Relaxed structures from a DFT study of a free-standing (001) film of 6 cation layers cut from monoclinic (P21/c) Hf0.5Zr0.5O2; Hf and Zr in alternate planes, 2×1 cell, bare, doped with 2 Dy for Hf and 1 O vacancy per 53 Å² cell

They can include metastable forms, forms that only their symmetry keeps from distorting, and reference structures, such as a clean host or a free molecule. Many lattices were held, and may come from another functional. Learned potentials proposed many of the starting structures, and made any amorphous part.

A film (2 Dy, 10 Hf, 47 O and 12 Zr atoms), relaxed in r2SCAN+rVV10:
71
Lattice="10.2174 0 0 0 5.2076 0 0 0 29.4" pbc="T T F"
O 9.232 1.506 6.995
O 4.021 4.426 7.115
O 6.878 4.358 7.075
O 1.081 4.133 7.242
Hf 8.056 0.386 8.045
Zr 5.484 3.414 8.026
Zr 0.121 2.709 8.139
Hf 2.561 4.885 8.351
O 6.708 1.768 8.617
O 1.669 1.526 8.665
O 8.946 4.002 9.162
O 3.88 3.624 9.489
O 3.849 0.968 9.635
O 9.119 1.371 9.664
O 6.331 4.071 9.83
O 1.262 3.856 9.894
Hf 2.618 2.335 10.535
Hf 7.602 2.513 10.478
Zr 9.958 5.025 10.867
Zr 4.806 4.996 10.959
O 6.362 1.188 11.349
O 1.268 1.079 11.373
O 8.357 3.944 11.825
O 3.238 3.885 11.971
O 3.674 1.337 12.227
O 8.777 1.365 12.171
O 0.531 4.21 12.669
O 5.678 4.205 12.738
Hf 7.264 0.287 13.124
Hf 2.135 0.227 13.162
Zr 9.488 2.835 13.515
Zr 4.363 2.849 13.595
O 0.9 1.627 13.956
O 5.994 1.631 13.981
O 7.91 3.96 14.486
O 2.794 3.964 14.561
O 3.249 1.285 14.839
O 8.362 1.304 14.753
O 0.073 3.594 15.349
O 5.141 3.577 15.49
Hf 1.696 2.401 15.784
Hf 6.832 2.416 15.758
Zr 9.076 5.028 16.143
Zr 3.91 5.028 16.249
O 0.489 0.99 16.558
O 5.572 0.997 16.598
O 7.46 3.952 17.127
O 2.379 3.868 17.172
O 7.949 1.41 17.33
O 2.794 1.333 17.457
O 9.883 4.249 17.946
Hf 6.462 0.302 18.37
O 4.636 4.389 18.351
Hf 1.266 0.211 18.46
Zr 8.616 2.9 18.782
Zr 3.406 2.784 18.876
O 10.2 1.604 19.174
O 5.092 1.551 19.285
O 6.973 4.004 19.715
O 2.035 4.004 19.798
O 7.59 1.361 19.919
O 2.382 1.319 20.077
O 9.385 3.757 20.542
Dy 4.078 0.098 20.698
O 4.27 3.201 21.031
Dy 0.648 2.332 21.081
Zr 6.173 2.526 21.127
Zr 8.095 5.074 21.449
O 5.906 0.67 21.818
O 9.606 0.926 22.108
O 7.284 3.507 22.405

A film (2 Dy, 10 Hf, 47 O and 12 Zr atoms), relaxed in r2SCAN+rVV10:
71
Lattice="10.2174 0 0 0 5.2076 0 0 0 29.5" pbc="T T F"
O 9.227 1.431 7.023
O 6.883 4.297 7.07
O 4.021 4.367 7.117
O 1.091 4.047 7.252
Zr 5.487 3.355 8.02
Hf 8.042 0.317 8.071
Zr 0.115 2.639 8.157
Hf 2.562 4.815 8.36
O 6.7 1.712 8.63
O 1.649 1.444 8.699
O 8.955 3.942 9.169
O 3.888 3.556 9.495
O 3.846 0.905 9.632
O 9.105 1.311 9.694
O 6.346 4.036 9.809
O 1.271 3.797 9.908
Hf 2.621 2.267 10.543
Hf 7.592 2.463 10.489
Zr 9.967 4.963 10.88
Zr 4.813 4.936 10.957
O 1.26 1.036 11.413
O 6.365 1.13 11.359
O 8.381 3.879 11.821
O 3.25 3.821 11.98
O 3.679 1.262 12.223
O 8.78 1.294 12.209
O 0.552 4.132 12.676
O 5.721 4.097 12.683
Hf 7.271 0.209 13.134
Hf 2.139 0.167 13.179
Zr 9.511 2.765 13.531
Zr 4.38 2.785 13.579
O 0.892 1.536 14.018
O 5.981 1.523 13.993
O 7.944 3.89 14.467
O 2.808 3.895 14.572
O 3.253 1.24 14.833
O 8.36 1.233 14.807
O 0.107 3.563 15.364
O 5.208 3.583 15.384
Hf 6.828 2.346 15.761
Hf 1.724 2.355 15.814
Zr 9.061 4.933 16.169
Zr 3.952 4.964 16.223
O 0.452 0.989 16.638
O 5.532 1.034 16.648
O 7.529 3.808 17.075
O 2.395 3.872 17.195
O 7.897 1.261 17.418
O 2.828 1.342 17.466
O 9.924 4.111 17.995
O 4.76 4.236 18.094
Hf 1.308 0.182 18.405
Hf 6.305 0.33 18.467
Zr 8.648 2.738 18.715
Zr 3.518 2.813 18.944
O 10.08 1.314 19.278
O 5.105 1.632 19.405
O 7.225 4.068 19.612
O 1.83 3.86 19.801
O 2.364 1.235 20.058
O 7.523 1.386 20.099
O 9.369 3.347 20.697
O 4.28 3.735 20.819
Zr 0.813 2.265 21.054
Dy 6.2 2.907 21.105
Zr 8.593 5.142 21.134
Dy 2.643 4.802 21.618
O 0.165 0.569 21.935
O 7.211 4.487 22.289
O 1.874 3.06 22.477

A film (2 Dy, 10 Hf, 47 O and 12 Zr atoms), relaxed in r2SCAN+rVV10:
71
Lattice="10.2174 0 0 0 5.2076 0 0 0 29.4" pbc="T T F"
O 9.197 1.507 6.98
O 6.844 4.37 7.036
O 3.981 4.436 7.083
O 1.048 4.135 7.227
Hf 8.014 0.389 8.027
Zr 5.451 3.425 7.988
Zr 0.081 2.714 8.121
Hf 2.528 4.895 8.326
O 6.677 1.787 8.584
O 1.625 1.53 8.655
O 8.914 4.008 9.137
O 3.849 3.641 9.464
O 3.82 0.988 9.587
O 9.083 1.376 9.646
O 6.304 4.099 9.777
O 1.226 3.869 9.889
Hf 7.573 2.541 10.446
Hf 2.59 2.345 10.504
Zr 4.777 5.017 10.92
Zr 9.933 5.047 10.852
O 6.342 1.198 11.3
O 1.24 1.099 11.363
O 8.338 3.972 11.784
O 3.196 3.91 11.955
O 8.749 1.405 12.148
O 3.654 1.352 12.175
O 5.67 4.192 12.654
O 0.47 4.282 12.721
Hf 7.243 0.288 13.071
Hf 2.113 0.265 13.151
Zr 9.47 2.84 13.514
Zr 4.329 2.87 13.545
O 5.963 1.629 13.92
O 0.905 1.702 13.935
O 7.899 3.975 14.437
O 2.738 3.976 14.559
O 8.34 1.295 14.708
O 3.234 1.311 14.788
O 5.144 3.64 15.35
O 10.18 3.494 15.5
Hf 6.788 2.432 15.677
Hf 1.704 2.429 15.798
Zr 9.042 5.071 16.124
Zr 3.882 5.024 16.206
O 0.56 0.88 16.468
O 5.524 1.051 16.554
O 7.454 3.948 17.051
O 7.907 1.424 17.226
O 2.318 3.934 17.195
O 2.838 1.404 17.433
O 4.727 4.234 18.039
O 9.688 4.536 18.22
Hf 6.366 0.256 18.298
Hf 1.29 0.288 18.403
Zr 8.584 2.863 18.63
O 0.107 1.892 18.934
Zr 3.52 2.82 18.948
O 5.121 1.524 19.33
O 7.655 1.292 19.689
O 7.077 4.019 19.676
O 1.846 3.943 19.768
O 2.354 1.296 20.053
O 4.29 3.538 20.846
Zr 0.709 2.411 20.978
Dy 6.196 2.427 20.982
O 9.031 3.218 20.964
Zr 8.449 0.005 21.067
Dy 2.73 4.823 21.536
O 0.116 0.572 21.567
O 7.018 0.652 22.168
O 1.734 3.208 22.42

A film (2 Dy, 10 Hf, 47 O and 12 Zr atoms), relaxed in r2SCAN+rVV10:
71
Lattice="10.2174 0 0 0 5.2076 0 0 0 29.2" pbc="T T F"
O 8.97 1.416 7.001
O 6.657 4.308 6.985
O 3.784 4.39 7.057
O 0.878 3.997 7.191
Zr 5.253 3.376 7.934
Hf 7.77 0.315 8.051
Zr 10.079 2.632 8.115
Hf 2.318 4.803 8.31
O 6.433 1.732 8.593
O 1.356 1.402 8.704
O 8.736 3.962 9.111
O 3.663 3.542 9.435
O 3.593 0.899 9.564
O 8.831 1.33 9.678
O 6.135 4.102 9.695
O 1.053 3.805 9.853
Hf 7.322 2.491 10.444
Hf 2.381 2.259 10.492
Zr 9.744 4.971 10.829
Zr 4.586 4.943 10.885
O 6.126 1.143 11.333
O 1.003 1.079 11.432
O 8.189 3.866 11.751
O 3.046 3.819 11.924
O 3.451 1.245 12.147
O 8.552 1.257 12.204
O 5.567 4.008 12.519
O 0.378 4.066 12.572
Hf 1.916 0.15 13.136
Hf 7.041 0.179 13.09
Zr 9.327 2.743 13.474
Zr 4.178 2.778 13.497
O 5.707 1.424 14.002
O 0.593 1.389 14.106
O 7.805 3.89 14.384
O 2.645 3.889 14.516
O 3.035 1.264 14.719
O 8.103 1.247 14.797
O 0.017 3.656 15.218
O 5.131 3.704 15.175
Hf 6.569 2.33 15.722
Hf 1.518 2.325 15.795
Zr 8.915 4.937 16.067
Zr 3.808 4.984 16.121
O 0.008 1.284 16.842
O 5.142 1.369 16.756
O 7.452 3.694 16.988
O 2.425 3.693 17.143
O 2.575 1.12 17.238
O 7.665 1.06 17.452
O 9.828 4.034 17.757
O 4.844 4.253 17.845
Dy 3.964 2.354 18.404
Zr 8.919 2.4 18.409
Dy 1.233 5.187 18.506
Zr 6.524 4.972 18.654
O 0.199 1.621 19.517
O 5.392 1.227 19.619
O 7.766 3.616 19.591
O 2.718 1.211 20.129
O 7.867 1.057 20.27
O 5.39 3.9 20.389
O 0.306 4.044 20.449
Zr 4.19 0.115 21.125
Hf 1.294 2.391 21.08
Hf 6.623 2.488 21.14
Zr 9.079 5.044 21.338
O 2.812 3.789 21.427
O 0.133 1.221 22.192
O 5.366 1.303 22.215
O 7.877 3.693 22.196

A film (2 Dy, 10 Hf, 47 O and 12 Zr atoms), relaxed in r2SCAN+rVV10:
71
Lattice="10.2174 0 0 0 5.2076 0 0 0 29.2" pbc="T T F"
O 9.016 1.456 6.983
O 6.706 4.329 6.997
O 3.84 4.417 7.053
O 0.915 4.048 7.179
Zr 5.301 3.398 7.945
Hf 7.829 0.349 8.037
Zr 10.133 2.668 8.1
Hf 2.368 4.836 8.296
O 6.485 1.747 8.602
O 1.429 1.449 8.657
O 8.775 3.984 9.113
O 3.704 3.568 9.421
O 3.641 0.921 9.575
O 8.89 1.354 9.656
O 6.173 4.105 9.723
O 1.091 3.825 9.835
Hf 2.426 2.289 10.483
Hf 7.377 2.496 10.454
Zr 9.781 4.989 10.815
Zr 4.623 4.955 10.889
O 1.056 1.075 11.378
O 6.141 1.185 11.358
O 8.206 3.907 11.771
O 3.087 3.83 11.898
O 3.481 1.26 12.17
O 8.568 1.316 12.158
O 5.591 4.047 12.553
O 0.402 4.098 12.557
Hf 1.941 0.167 13.115
Hf 7.075 0.224 13.099
Zr 4.237 2.787 13.497
Zr 9.312 2.797 13.465
O 0.627 1.464 14.01
O 5.734 1.421 14.068
O 7.799 3.934 14.437
O 2.697 3.906 14.455
O 8.163 1.3 14.726
O 3.031 1.268 14.779
O 0.04 3.716 15.206
O 5.148 3.692 15.201
Hf 1.491 2.357 15.724
Hf 6.644 2.346 15.782
Zr 3.819 4.959 16.088
Zr 8.944 5.016 16.097
O 5.142 1.303 16.82
O 0.068 1.381 16.761
O 2.351 3.714 17.029
O 7.556 3.722 17.093
O 7.703 1.149 17.228
O 2.589 1.084 17.453
O 4.754 4.046 17.745
O 9.94 4.303 17.881
Zr 3.824 2.433 18.424
Dy 9.094 2.375 18.385
Dy 6.374 0.002 18.493
Zr 1.425 5.006 18.66
O 5.345 1.649 19.493
O 0.316 1.285 19.621
O 2.708 3.678 19.613
O 7.855 1.237 20.113
O 2.792 1.109 20.269
O 0.337 3.96 20.407
O 5.444 4.069 20.438
Zr 9.324 0.153 21.121
Hf 6.43 2.416 21.064
Hf 1.543 2.524 21.152
Zr 3.988 5.06 21.323
O 7.956 3.816 21.406
O 5.268 1.242 22.168
O 0.279 1.343 22.217
O 2.8 3.723 22.211

A film (2 Dy, 10 Hf, 47 O and 12 Zr atoms), relaxed in r2SCAN+rVV10:
71
Lattice="10.2174 0 0 0 5.2076 0 0 0 29.4" pbc="T T F"
O 9.055 1.462 7.007
O 6.741 4.349 7
O 3.869 4.414 7.057
O 0.957 4.049 7.194
Zr 5.34 3.412 7.949
Hf 7.861 0.357 8.057
Zr 10.169 2.678 8.119
Hf 2.408 4.844 8.308
O 6.522 1.768 8.607
O 1.457 1.451 8.689
O 8.82 3.999 9.118
O 3.751 3.584 9.437
O 3.688 0.936 9.559
O 8.922 1.366 9.684
O 6.221 4.136 9.716
O 1.137 3.843 9.852
Hf 2.472 2.297 10.484
Hf 7.414 2.525 10.457
Zr 9.825 5.005 10.833
Zr 4.672 4.983 10.893
O 1.092 1.11 11.414
O 6.199 1.201 11.362
O 8.267 3.908 11.758
O 3.129 3.858 11.916
O 3.539 1.288 12.134
O 8.625 1.303 12.21
O 0.454 4.109 12.582
O 5.635 4.078 12.557
Hf 2.007 0.186 13.116
Hf 7.112 0.241 13.12
Zr 4.261 2.81 13.504
Zr 9.392 2.791 13.472
O 0.672 1.437 14.075
O 5.801 1.481 14.068
O 7.866 3.921 14.377
O 2.71 3.926 14.496
O 3.124 1.297 14.683
O 8.192 1.3 14.818
O 5.157 3.705 15.212
O 0.048 3.678 15.259
Hf 1.574 2.349 15.748
Hf 6.703 2.458 15.764
Zr 3.882 5.033 16.11
Zr 8.983 5.004 16.102
O 0.155 1.229 16.848
O 5.316 1.395 16.868
O 7.306 4.108 16.879
O 2.667 1.184 17.148
O 2.432 3.75 17.082
O 7.802 1.429 17.477
O 9.76 3.974 17.856
O 4.79 4.362 17.919
Dy 1.272 0.024 18.343
Dy 3.873 2.47 18.433
Zr 6.452 0.15 18.453
Zr 8.925 2.482 18.849
O 7.433 3.824 19.556
O 10.082 0.999 19.722
O 5.188 1.312 19.685
O 2.474 1.306 19.878
O 7.614 1.269 20.235
O 10.181 3.496 20.639
O 4.542 3.798 20.781
Hf 6.252 2.674 21.138
Zr 8.705 4.926 21.199
Zr 3.977 0.495 21.306
Hf 0.939 1.783 21.315
O 7.456 3.813 22.206
O 9.781 0.868 22.342
O 5.402 1.359 22.309
O 2.422 1.019 22.4

A film (2 Dy, 10 Hf, 47 O and 12 Zr atoms), relaxed in r2SCAN+rVV10:
71
Lattice="10.2174 0 0 0 5.2076 0 0 0 29.3" pbc="T T F"
O 8.659 1.209 7.019
O 0.617 3.887 7.087
O 3.546 3.827 7.241
O 6.375 3.98 7.27
Zr 9.883 2.421 8.004
Hf 7.566 0.041 8.17
Hf 2.05 4.66 8.196
Zr 4.983 3.088 8.375
O 1.334 1.336 8.485
O 6.324 1.443 8.972
O 3.762 1.371 9.249
O 8.636 3.726 9.157
O 8.88 1.119 9.611
O 0.913 3.666 9.654
O 3.452 3.98 9.82
O 6.145 4.022 9.906
Hf 2.259 2.241 10.304
Zr 4.885 0.265 10.636
Hf 7.579 2.387 10.584
Zr 9.763 4.88 10.907
O 1.12 0.891 11.197
O 6.139 1.484 11.608
O 3.447 1.725 11.945
O 8.232 3.821 11.872
O 8.73 1.244 12.148
O 0.632 3.809 12.356
O 4.831 4.436 12.411
Dy 2.154 0.142 13.124
Dy 7.05 0.058 13.342
Zr 4.483 2.743 13.532
Zr 9.563 2.674 13.536
O 0.876 1.498 14.083
O 6.033 1.742 14.161
O 3.024 3.81 14.5
O 8.194 3.827 14.571
O 3.381 1.282 14.798
O 8.409 1.267 14.912
O 5.581 3.988 15.088
O 0.387 3.748 15.209
Hf 1.871 2.432 15.77
Hf 6.99 2.497 15.854
Zr 4.17 5.047 16.135
Zr 9.305 5.02 16.14
O 0.596 1.129 16.68
O 5.668 1.192 16.7
O 2.63 3.929 17.077
O 7.727 4.004 17.128
O 2.986 1.368 17.484
O 8.069 1.429 17.536
O 5.056 4.187 17.886
O 10.142 4.216 17.949
Hf 1.458 0.296 18.452
Hf 6.567 0.302 18.453
Zr 3.754 2.876 18.764
Zr 8.856 2.899 18.81
O 0.211 1.632 19.313
O 5.304 1.61 19.328
O 2.285 4.026 19.663
O 7.379 4.046 19.7
O 2.562 1.354 20.238
O 7.668 1.368 20.274
O 4.696 3.776 20.563
O 9.794 3.767 20.613
Hf 1.019 2.474 21.15
Hf 6.118 2.482 21.158
Zr 3.428 5.041 21.378
Zr 8.522 5.043 21.408
O 4.937 1.134 22.03
O 10.062 1.127 22.026
O 2.199 3.744 22.254
O 7.283 3.75 22.281

A film (2 Dy, 10 Hf, 47 O and 12 Zr atoms), relaxed in r2SCAN+rVV10:
71
Lattice="10.2174 0 0 0 5.2076 0 0 0 29.3" pbc="T T F"
O 6.596 4.496 6.985
O 8.847 1.61 7.149
O 3.7 4.643 7.175
O 0.962 3.831 7.345
Zr 5.183 3.575 7.921
Hf 7.602 0.509 8.165
Zr 9.926 2.743 8.349
Hf 2.224 4.848 8.475
O 6.231 1.923 8.726
O 8.792 4.319 9.094
O 0.965 1.264 9.214
O 3.574 3.581 9.499
O 3.438 0.977 9.62
O 6.095 4.373 9.633
O 8.593 1.611 9.802
O 0.996 3.884 10.066
Hf 2.266 2.31 10.645
Hf 7.028 2.668 10.628
Zr 9.708 0.082 10.865
Zr 4.525 5.041 10.907
O 5.877 1.287 11.501
O 8.336 3.876 11.681
O 0.843 1.568 11.966
O 3.07 3.82 11.994
O 3.352 1.15 12.153
O 8.352 1.198 12.173
O 5.772 3.889 12.266
O 0.302 4.509 12.771
Zr 7.122 0.008 13.177
Zr 2.084 5.145 13.229
Dy 9.473 2.656 13.32
Dy 4.417 2.589 13.495
O 5.876 1.157 14.247
O 7.883 3.775 14.493
O 2.819 3.806 14.636
O 2.92 1.166 14.831
O 8.406 1.121 14.857
O 0.17 3.356 15.31
O 5.32 3.569 15.354
Hf 6.904 2.257 15.8
Hf 1.805 2.43 15.999
Zr 9.142 4.822 16.107
Zr 4.106 4.934 16.167
O 0.583 0.841 16.487
O 5.561 1.052 16.774
O 7.615 3.759 17.131
O 2.55 3.887 17.21
O 8.005 1.209 17.51
O 2.86 1.325 17.582
O 4.901 4.145 18.01
O 10.018 4.091 17.956
Hf 1.343 0.148 18.444
Hf 6.459 0.185 18.5
Zr 8.722 2.754 18.799
Zr 3.665 2.783 18.878
O 0.151 1.553 19.241
O 5.235 1.533 19.378
O 2.156 3.937 19.741
O 7.262 3.915 19.723
O 7.586 1.248 20.275
O 2.483 1.262 20.314
O 9.675 3.638 20.594
O 4.575 3.65 20.68
Hf 0.928 2.384 21.15
Hf 6.033 2.365 21.208
Zr 8.433 4.917 21.413
Zr 3.306 4.942 21.459
O 9.975 1.005 21.992
O 4.859 1.01 22.079
O 2.061 3.637 22.313
O 7.213 3.625 22.315

A film (2 Dy, 10 Hf, 47 O and 12 Zr atoms), relaxed in r2SCAN+rVV10:
71
Lattice="10.2174 0 0 0 5.2076 0 0 0 29.3" pbc="T T F"
O 8.824 1.243 6.975
O 6.585 3.915 7.133
O 0.697 3.976 7.203
O 3.685 4.028 7.666
Hf 7.743 0.034 8.064
Zr 9.968 2.469 8.067
Zr 5.245 2.955 8.204
Hf 2.033 4.736 8.457
O 1.439 1.425 8.554
O 6.416 1.294 8.868
O 8.583 3.686 9.155
O 3.862 1.548 9.382
O 8.933 1.082 9.592
O 0.804 3.622 9.737
O 5.988 3.827 9.849
O 3.094 4.253 10.368
Hf 2.303 2.311 10.451
Zr 4.851 0.17 10.634
Hf 7.601 2.32 10.597
Zr 9.747 4.886 10.995
O 1.064 0.965 11.245
O 6.164 1.368 11.543
O 8.18 3.791 11.865
O 3.463 1.715 12.049
O 8.705 1.227 12.167
O 0.585 3.843 12.444
O 4.947 4.396 12.473
Dy 2.174 0.132 13.117
Dy 7.016 0.018 13.349
Zr 9.552 2.64 13.599
Zr 4.48 2.748 13.612
O 0.886 1.479 14.103
O 6.062 1.744 14.149
O 2.994 3.813 14.546
O 8.169 3.808 14.601
O 8.419 1.243 14.949
O 3.385 1.27 14.852
O 5.548 3.941 15.176
O 0.341 3.679 15.285
Hf 1.857 2.396 15.812
Hf 6.984 2.462 15.886
Zr 4.134 5.024 16.193
Zr 9.277 4.985 16.188
O 0.592 1.074 16.707
O 5.66 1.158 16.72
O 2.599 3.892 17.129
O 7.698 3.965 17.173
O 2.969 1.336 17.532
O 8.058 1.394 17.572
O 5.016 4.183 17.953
O 10.104 4.199 18.009
Hf 1.431 0.268 18.496
Hf 6.543 0.279 18.491
Zr 3.723 2.854 18.815
Zr 8.824 2.87 18.858
O 0.194 1.618 19.346
O 5.291 1.602 19.358
O 2.251 4.002 19.716
O 7.348 4.027 19.745
O 2.541 1.332 20.283
O 7.649 1.35 20.311
O 4.661 3.747 20.618
O 9.761 3.739 20.662
Hf 0.995 2.454 21.192
Hf 6.094 2.461 21.198
Zr 3.398 5.018 21.428
Zr 8.494 5.022 21.451
O 4.917 1.107 22.066
O 10.038 1.102 22.063
O 2.168 3.721 22.304
O 7.256 3.727 22.325
